When an isolated pair of neutral Na and Sc atoms (lowest electronic state found, the interaction energy over the bare nuclei's repulsion) is calculated with scalar-relativistic r2SCAN (remark: not checked against measurements), the screening function Φ(R = 0.4 Å) is 0.127, the screening function Φ(R = 0.45 Å) is 0.103, the screening function Φ(R = 0.5 Å) is 0.0837, the screening function Φ(R = 0.6 Å) is 0.0565, the screening function Φ(R = 0.7 Å) is 0.0402 and the screening function Φ(R = 0.8 Å) is 0.0301.

When an isolated system of one neutral argon atom and one neutral xenon atom (lowest electronic state found, the interaction energy over the bare nuclei's repulsion) is calculated with scalar-relativistic r2SCAN (remark: this method missed its lab check on noble gases' repulsion below 80 eV), the screening function Φ(R = 3.25 Å) is 3.3e-05, the screening function Φ(R = 3.5 Å) is 1.15e-05 and the screening function Φ(R = 3.75 Å) is 2.28e-06.